Computed values

HSE06 predicts that Ge<sub>3</sub>SiO<sub>8</sub> (Cmmm, No. 65) has a volume of 8.9 Å³/atom. r2SCAN+D4 predicts that HoN<sub>3</sub>O<sub>9</sub> (P2<sub>1</sub>/c, No. 14) has a density of 3.67 g/cm³ and an energy above competing phases of -96 meV/atom. PBE gives LiNi3H4 (Pm-3m) a volume of 6.4 Å³/atom. r2SCAN+rVV10 predicts that Cd3AsCl3 (P-3m1) has a net magnetic moment of 0.00 μB/atom. r2SCAN+rVV10 predicts that CoTeCl (C2/m) has a density-of-states mass of the electrons of 2.69 mₑ, an electron mass in the lightest direction of 0.56 mₑ, an electron mass in the heaviest direction of 1.98 mₑ, an electrons' distance to the next band at their edge of 0.41 eV, a density-of-states mass of the holes of 10.22 mₑ and a hole mass in the lightest direction of 2.29 mₑ. r2SCAN predicts that Li2MgPb3 (P4/mmm) has a density of 7.80 g/cm³, an energy above competing phases of 19 meV/atom, a cohesive energy of 2.46 eV/atom and a states at Fermi level of 0.35 per eV per atom. Boltzmann equation in PET-MAD, on a structure that the potential relaxed and DFT didn't gives CaIBr (P2<sub>1</sub>/c, No. 14) (temperature: 300) a share of the lattice thermal conductivity that is tunnelling between modes at 300 K by the Boltzmann equation in a learned potential of 18 %, a share of the heat-carrying phonons' scattering that is by four-phonon collisions at 300 K by the Boltzmann equation in a learned potential of 7 % and a free path beyond which half of the heat is carried at 300 K by the Boltzmann equation in a learned potential of 13.2 nm. a calculation of effective masses (r2SCAN on HSE06's structure, without spin-orbit coupling) gives RbTaO3 (Pm-3m) a mean hole mass of 2.09 mₑ, a density-of-states mass of the electrons of 1.76 mₑ, an electron mass in the lightest direction of 0.46 mₑ, an electron mass in the heaviest direction of 0.46 mₑ, an electrons' distance to the next band at their edge of 0.00 eV and a density-of-states mass of the holes of 7.65 mₑ.